First-principles data

[HSE06] GaN, Mn_{Ga}–Si_{Ga} center, charge 0, spin 5/2, about Cs symmetry, nucleus: Mn with 4 N at 2.07 to 2.13 Å, part of the defect and with the most spin (remark: transition-metal guests' couplings missed their lab check; the orbital term is left out, and may be large): isotropic part of the manganese-55 hyperfine interaction = -108 MHz, ⁵⁵Mn anisotropic hyperfine coupling b (A∥ = a + 2b) = -1.06 MHz
[r2SCAN on HSE06 geometries] rutile SnO2 [P42/mnm], Mn on Sn's site, charge 0, spin 3/2, about D2h symmetry, nucleus: Mn with 6 O at 1.94 to 1.96 Å, part of the defect and with the most spin (remark: transition-metal guests' couplings missed their lab check; the orbital term is left out, and may be large): isotropic part of the manganese-55 hyperfine interaction = -112 MHz, ⁵⁵Mn anisotropic hyperfine coupling b (A∥ = a + 2b) = 4.42 MHz